Calculated properties

DFT (PBEsol) predicts that Ba3Zn2 (P-3m1, No. 164) has a bulk elastic modulus of 18 GPa.
r2SCAN meta-GGA gives InGaTe5 (I-4, No. 82) a bulk elastic modulus of 18 GPa.
HSE06 hybrid DFT gives Ru2NiGa (P4/mmm, No. 123) a bulk elastic modulus of 259 GPa.
PET-OMat-S (machine-learned potential) predicts that Ti4WCu3 (P4/mmm, No. 123) has a bulk elastic modulus of 130 GPa.